Computed values

formula & space group & functional & remark & calculated onset above band gap [eV] & onset of direct absorption at 10 per μm [eV] & direct absorption at 589 nm [per μm] & efficiency of an ideal solar cell 0.5 μm thick by direct absorption [%] \\
\hline
U$_2$CeRb$_3$Se$_6$ & C2/m & r2SCAN+rVV10 shifted to the HSE06 gap & - & 0.00 & 1.29 & 9.4 & 31.4 \\
LiNiPdO4 & Imma & r2SCAN+U shifted to the HSE06 gap & - & 0.38 & 3.06 & 0.00 & 11.5 \\
DyPN$_2$ & Pmmn & r2SCAN shifted to the HSE06 gap & 4f levels left out & 1.29 & 3.07 & 0.00 & 2.3 \\
Ag3PTe4 & Pmn21 & r2SCAN+rVV10 shifted to the HSE06 gap & - & 0.05 & 1.49 & 21 & 19.4 \\
TcLa$_6$O$_{12}$ & R-3 & r2SCAN shifted to the HSE06 gap & - & 0.08 & 3.44 & 0.00 & 8.7 \\
wurtz-stannite CdAg$_2$GeS$_4$ & - & r2SCAN shifted to the HSE06 gap & - & 0.18 & 3.27 & 2.4 & 23.0 \\
TcNaBr5 & C2/c, No. 15 & r2SCAN+rVV10 shifted to the HSE06 gap & - & 0.10 & 2.04 & 11 & 24.3 \\
RbInIBr & P4/mmm & r2SCAN+rVV10 shifted to the HSE06 gap & - & 0.10 & 3.16 & 0.00 & 13.7 \\
MoHfSr$_2$O$_6$ & P2$_1$/c & r2SCAN+U shifted to the HSE06 gap & - & 0.32 & 1.86 & 2.6 & 13.4 \\
Sb$_2$AsS$_2$ & C2/m & r2SCAN+rVV10 shifted to the HSE06 gap & - & 0.26 & 1.82 & 17 & 16.6 \\
PaAc2Cs2S6 & C2/m, No. 12 & r2SCAN+rVV10 shifted to the HSE06 gap & - & 0.05 & 4.73 & 0.00 & 13.2 \\
Am$_2$GaSbO$_7$ & Imma & r2SCAN shifted to the HSE06 gap & - & 0.04 & 2.56 & 0.00 & 17.0 \\
YSb$_3$Te$_6$ & P2$_1$/m & r2SCAN+rVV10 shifted to the HSE06 gap & - & 0.21 & 1.24 & 42 & 19.4 \\
CuSrH$_3$ & Cmc2$_1$ & r2SCAN shifted to the HSE06 gap & - & 0.57 & 3.16 & 0.040 & 10.1 \\
Ti$_2$Lu$_2$O$_5$Se$_2$ & I4/mmm & r2SCAN shifted to the HSE06 gap & - & 0.82 & 2.90 & 4.3 & 13.4 \\
CrIn$_2$F$_5$ & P-1 & r2SCAN+U shifted to the HSE06 gap & - & 0.23 & 3.02 & 0.84 & 18.7 \\
NpTlGeO$_5$ & C2/c & r2SCAN shifted to the HSE06 gap & - & 0.06 & 4.23 & 0.00 & 8.8 \\
BaSrCu2O4 & P4/mmm & r2SCAN shifted to the HSE06 gap & - & 0.57 & 2.54 & 0.00 & 9.7 \\
TlNaCsSb & R3m & r2SCAN shifted to the HSE06 gap + SOC & - & 0.17 & 1.36 & 33 & 23.3 \\
Cs4Au2O & C2/m & r2SCAN shifted to the HSE06 gap & - & 0.67 & 2.84 & 0.30 & 12.8 \\
Ra2NpS4 & Pbam & r2SCAN+rVV10 shifted to the HSE06 gap & - & 0.12 & 3.12 & 0.00 & 10.7 \\
HoYGeI2 & P3m1 & r2SCAN+rVV10 shifted to the HSE06 gap & 4f levels left out & 0.47 & 1.02 & 31 & 10.4 \\
N$_2$TeSe$_2$ & C2/m & r2SCAN+rVV10 shifted to the HSE06 gap & - & 0.57 & 1.56 & 34 & 16.8 \\
ZnTmRbTe$_3$ & Cmcm & r2SCAN+rVV10 shifted to the HSE06 gap & 4f levels left out & 0.26 & 2.95 & 0.00 & 13.7 \\
BiICl$_2$ & C2/m & r2SCAN shifted to the HSE06 gap + SOC & - & 0.08 & 2.72 & 0.00 & 13.8 \\
GaAgP$_2$Se$_6$ & Pbca & r2SCAN+rVV10 shifted to the HSE06 gap & - & 0.24 & 3.06 & 0.00 & 8.0 \\
zinc oxide & P6$_3$mc & r2SCAN shifted to the HSE06 gap & - & 0.01 & 3.12 & 0.00 & 12.9 \\
RhMn$_2$S$_4$ & P4$_1$22 & r2SCAN shifted to the HSE06 gap & - & 0.12 & 1.28 & 22 & 28.7 \\
Ac$_2$LaP$_3$ & Immm & r2SCAN+rVV10 shifted to the HSE06 gap & - & 0.22 & 0.88 & 23 & 9.1 \\
RbSiHSe$_3$ & C2/m & r2SCAN+rVV10 shifted to the HSE06 gap & - & 0.54 & 3.67 & 0.00 & 2.7 \\
GaSr$_2$SiP & P2$_1$/m & r2SCAN+rVV10 shifted to the HSE06 gap & - & 0.69 & 1.25 & 35 & 7.2 \\
Hg3AsO4 & P21/c & r2SCAN shifted to the HSE06 gap & - & 1.06 & 3.47 & 0.00 & 4.9 \\